| Formula | System | Method | Remark | Result |
|---|---|---|---|---|
| wurtzite AlN with Sc on an Al site and O on an N site, paired, at the 180° domain wall on (112̄0) | migration of an armchair inversion boundary held planar, one defect pair per 107 Å² of wall, overall charge +1, nonpolar parent-cell positions (0.333, 0.667, 0) and (0.333, 0.667, -0.5) | r2SCAN on r2SCAN+rVV10 geometries | not checked against measurements | DW migration barrier, defect-free, same wall area 2.048 eV |
| polar orthorhombic (Pca21) Hf0.5Zr0.5O2 with Y on 6.25% of the cation sites, compensating vacancies on 1.56% of the O sites and uncompensated vacancies on 3.12% of the O sites | stress-free, one quasi-random Hf15Zr15Y2O61 cell | DFT (PBEsol) | not checked against measurements | calculated bandgap energy (counting any defect levels) 1.1 eV |
| BuOH adsorbed on hydroxylated monoclinic HfO2(-111), with 2.3 terminal OH and 2.3 bridging OH per nm² | molecular adsorption, coverage 0.76 nm⁻² | r2SCAN+rVV10 | - | deformation energy of the surface 0.30 eV; deformation energy of the adsorbate 0.13 eV; interaction energy of the deformed adsorbate and surface -2.05 eV; change in nonlocal dispersion energy on adsorption -0.42 eV |
| orthorhombic YF₃ | germanium substituting for yttrium (GeY) | r2SCAN with HSE06 band edges | such peaks were too low in GaN; this method missed its lab check on levels | photoluminescence peak energy for radiative recombination of a conduction-band electron with the defect in charge state +1 1.95 eV |
| the gas-phase ion-pair formation e⁻ + RhClBr2 → RhBr2⁺ + Cl⁻ + e⁻ | - | CCSD(T)//ωB97X-D3(BJ) | not checked against measurements; a ground state's spin is unsure | thermochemical reaction threshold ΔE(0 K) 8.24 eV |
| amorphous In-Ga-Zn oxide (In:Ga:Zn = 4:2:3) | In atom (neighbours O at 2.05, 2.07, 2.14, 2.17 and 2.32 Å; nearest metal Ga at 3.02 Å; 2.72 Å from the defect) at interstitial H (charge +1; as a hydroxyl; nearest metals Zn at 2.3 Å, Zn at 2.4 Å, In at 2.7 Å, In at 2.8 Å and Ga at 2.9 Å) | LAK ΔSCF on r2SCAN geometries | not checked against measurements; a learned potential made the glass; the structure isn't a minimum in HSE06; includes a lasting rearrangement of the glass; without the cell's charged background, about 0.2 eV higher per unit of positive charge | In 3d core-level binding energy shift relative to the In average in the defect-free film 0.31 eV |
| CsCl-type RhAl(110) with one O adatom per surface cell | cell cross-section parallel to the surface: 100 Å² | r2SCAN meta-GGA | - | average Al-O bonding distance, added atoms to substrate atoms 1.79 angstrom; average Rh-O bonding distance, added atoms to substrate atoms 2.50 angstrom |
| gaseous Sn(vinyl) | name: vinyltin | ωB97X-D3(BJ) | - | vibrational zero-point energy 1.094 eV; maximum harmonic vibrational wavenumber 3192 1/cm |